DFT results

With r2SCAN+rVV10, we obtain for a surface Si atom (bonded to 3 Si, and to F of the adsorbate; 2.1 Å below the adsorbate-free surface's top heavy atom) beside reacted ClF3 (split into Cl (on Si), 2 × F (on Si) and Cl2FSi (with Cl2Si from the slab, with no bond to the surface)) on Si(111) slab with every first-layer Si singly terminated by Cl (adsorbate coverage of 0.87 per nm²) (remark: other products may be lower) a Si-Si bond length (min) of 2.32 Å, a d_max(Si–Si) of 2.35 Å and a silicon–fluorine bond distance to the adsorbate of 1.60 Å.